Calculated properties

Y3TaN4 (Cmmm) by r2SCAN → calculated band gap 0.0 eV
TiTa2Co2CuInSn2 (Imm2) by r2SCAN → volume 18 Å³/atom